First-principles data

## isolated Pd adatom at a close-packed step edge of Ni(100)
RPBE results
remark: the same calculation in r2SCAN+rVV10 missed its lab check on metal adatoms
E$_{ad}$ at the lower side of the step edge (isolated-atom reference, negative = stable): -3.372 eV

## a single Hf adatom at a close-packed step of Ag(100)
r2SCAN+rVV10 results
remark: this method missed its lab check on metal adatoms; the adatom is metastable, as it's lower once it enters or rearranges the surface
E$_{ad}$ at the lower side of the step edge (isolated-atom reference, negative = stable): -4.200 eV

## isolated Mo adatom on Re(0001) at an A step (square microfacet)
DFT-PBEsol results
remark: the same calculation in r2SCAN+rVV10 missed its lab check on metal adatoms
E$_{ad}$ at the lower side of the step edge (isolated-atom reference, negative = stable): -7.115 eV

## isolated Sb adatom on Cu(111) at an A step (square microfacet)
r2SCAN+rVV10 results
remark: not checked against measurements
E$_{ad}$ at the lower side of the step edge (isolated-atom reference, negative = stable): -4.309 eV